Experimentally, LuVO4 (zircon type, I41/amd) has a density of 6.23 g/cm³. Calculations on scheelite-type lutetium orthovanadate in I4<sub>1</sub>/a with DFT-PBEsol yield a crystallographic density D<sub>x</sub> of 7.17 g/cm³ and a formation energy with respect to competing phases of 22 meV atom⁻¹.
Calculations on V<sub>3</sub>O in C2/m with DFT-r2SCAN yield a volume of 11.2 Å³ per atom.
With r2SCAN+U, we obtain for Ba<sub>2</sub>Bi<sub>2</sub>O<sub>5</sub> in Pnnm a formation energy per atom of -2.15 eV per atom.
Calculations on CsLiSn2 in Fd-3m with r2SCAN+rVV10 yield a G of 9 GPa and an E of 22 GPa.
With rev-vdW-DF2, we obtain for TiTaS<sub>4</sub> in C2/c a computed electronic band gap of 0.00 eV.
With r2SCAN+U, we obtain for Ni<sub>2</sub>Si<sub>4</sub>O<sub>11</sub> in P1 a G of 24 GPa and an E of 58 GPa.
With DFT-r2SCAN, we obtain for ZrTaPd<sub>6</sub> in P6<sub>3</sub>/mmc a crystallographic density D<sub>x</sub> of 12.13 g/cm³, a formation energy with respect to competing phases of 31 meV atom⁻¹, a cohesive energy E<sub>c</sub> of 5.41 eV per atom and a density of states at the Fermi energy of 0.29 per eV per atom.
Calculations on CaCuSb in P4/nmm with DFT-PBEsol yield a B<sub>0</sub> of 59 GPa.
Calculations on MgScReN<sub>4</sub> in Imma with DFT-r2SCAN yield a G of 102 GPa and an E of 257 GPa.
In the lab, HfO2 (PbCl2 type, Pnma) shows a bulk modulus of 340 GPa. Calculations on c-hafnia with DFT-r2SCAN yield a B<sub>0</sub> of 271 GPa.
Calculations on ZnMo<sub>2</sub>O<sub>7</sub>(10-1) surface in P2<sub>1</sub> with DFT-r2SCAN (remark: perhaps lowered by a distortion) yield an E<sub>surf</sub> of 0.23 J m-2.
With r2SCAN+rVV10, we obtain for Cs<sub>8</sub>TlPb<sub>8</sub>Br<sub>23</sub> in Cm a crystallographic density D<sub>x</sub> of 4.98 g/cm³, a formation energy with respect to competing phases of 70 meV atom⁻¹ and a cohesive energy E<sub>c</sub> of 3.07 eV per atom.
With HSE06+D3, we obtain for TlIn<sub>3</sub>O<sub>3</sub>(OH)<sub>5</sub>F in Pmn2<sub>1</sub> a volume of 10.4 Å³ per atom.
Calculations on the (210) surface of cubic ZnIn2S4 in Fd-3m (against: water) with band alignment (HSE06, as a correction to r2SCAN+rVV10) (remark: edges about 0.9 eV deeper on a face of like energy) yield an energy difference E<sub>C</sub> − E(H⁺/H₂) at pH 7 (HSE06, vacuum scale) of -0.38 eV, a depth of the valence band edge below the water oxidation level at pH 7 with the HSE06 hybrid functional of 1.59 eV and a HSE06 minimum band-edge margin for overall water splitting at neutral pH of -0.38 eV.
With DFT-r2SCAN, we obtain for BaYS<sub>2</sub>(0001) surface in R-3m an E<sub>surf</sub> of 0.85 J m-2.
Calculations on K2SrTeI2 in Ibam with r2SCAN+rVV10 yield a formation energy per atom of -1.77 eV per atom.